{"formula": "zircon-type yttrium arsenate", "case": "+1.6% uniaxial strain along [100], other dimensions held", "xc": "PBE0@PBE", "computed smallest direct gap [eV]": 6.333}